Computed values

[r2SCAN] monoclinic NiPtP4 (#14): shear modulus of elasticity = 126 GPa, Young's modulus = 302 GPa
[r2SCAN] Sc7C5 (C2/m): specific surface energy of the easiest face in its most favourable termination = 0.94 J/m^2, WF of the most easily formed facet in its most stable termination = 3.31 eV
[r²SCAN+rVV10] monoclinic InP6N11 (#12): shear modulus of elasticity = 125 GPa, Young's modulus = 314 GPa
[r²SCAN+rVV10] hexagonal KTi6Bi4Sb4(0001) (#191): electron work function = 2.9 eV
[the study of a defect (r²SCAN, against HSE06's band edges)] orthorhombic barium metatantalate (#55), interstitial H atom: formation energy of the defect with the Fermi level at mid-gap, under growth conditions that favour it = 0.16 eV
[r2SCAN] NiPt2Sn6 (Immm): theoretical band-gap energy = 0.0 eV
[r²SCAN+rVV10] monoclinic Sr8B7O2N11S4 (#5): ΔEf = -1.7 eV atom⁻¹
[r2SCAN] CsNi4As2 (P63/mmc): volume = 18 Å3/atom
[r2SCAN] Mg2Pt4As (P4/mmm): magnetic moment = 0.0 μB/atom
[HSE06] tetragonal LiCuMgSnS4 (#82): magnetic moment = 0.0 μB/atom
[r²SCAN+rVV10] monoclinic YZrGe2 (#11): mean E_vac for a set of vacancies = 2.07 eV
[HSE06] monoclinic strontium dioxide (#15): theoretical band-gap energy = 5.2 eV
[r2SCAN] Ba3AgCdS3F3 (Pmm2), (001) surface (remark: may be polar): surface energy γ = 1.7 J/m^2
[r2SCAN] tetragonal NaLiMg2Sb2O8 (#82): theoretical band-gap energy = 3.1 eV
[r²SCAN+rVV10] monoclinic PtCOI2 (#15): density = 5.59 g/cc, E_compound − E_competing phases = 115 meV/atom, atomisation energy per atom = 4.30 eV atom⁻¹
[r²SCAN+D4] trigonal Ge4Te5 (#164): ΔEf = 0.0 eV atom⁻¹
[r2SCAN] orthorhombic Mg2CdAs2 (#73), neutral Mg vacancy, Mg-rich: E_f = 3.4 eV
[HSE06] Zn2(NH2)F3 (Pmmn): volume = 12 Å3/atom
[r2SCAN] trigonal Sc5Zr11HgB30Bi (#156): ΔEf = -1.0 eV atom⁻¹
[the study of a defect in DD-RSH-CAM (with r²SCAN's lattice and size correction)] MgTe (F-43m), interstitial H: donor level below the CBM (DD-RSH-CAM) = 2.02 eV, DD-RSH-CAM acceptor ionisation energy of the defect, measured from the valence band edge = 1.97 eV, deepest defect level from the nearest band edge (DD-RSH-CAM) = 1.97 eV, DD-RSH-CAM formation energy of H_i⁺ at the VBM referenced to H2 gas = 0.24 eV
[r2SCAN] rhombohedral CaMgIrCu3 (#160): magnetic moment = 0.0 μB/atom
[r2SCAN] monoclinic BaZr4N6 (#10): B0 = 143 GPa
[r2SCAN] trigonal Hf10Ge7 (#162): magnetic moment = 0.0 μB/atom
[r2SCAN] orthorhombic Ac2Au (#62): ΔEf = -0.6 eV atom⁻¹
[r2SCAN] Hf8Ti16O47Te (Cm): density = 6.11 g/cc, E_compound − E_competing phases = 70 meV/atom, atomisation energy per atom = 7.00 eV atom⁻¹
[r2SCAN] tetragonal MgAg3(111) (#139): electron work function = 4.1 eV
[the study of doping limits (r²SCAN+rVV10, against HSE06's band edges)] Ga12SbAs4P7 (Cm): p-type Fermi level limit above Ev = -1.16 eV, n-type doping limit below the CBM = 0.00 eV
[r2SCAN] CaCdO2 (I41/amd), (100) surface: surface energy γ = 0.8 J/m^2
[r²SCAN+rVV10] cubic LiVIr2(110) (#225): electron work function = 4.2 eV
[r²SCAN+U+rVV10] Ca5CuO6 (C2/m): magnetic moment = 0.0 μB/atom
[r2SCAN] orthorhombic HfNi(101) (#62), no spin: surface energy γ = 2.1 J/m^2
[HSE06] GdSn23O47F (Amm2): theoretical band-gap energy = 2.8 eV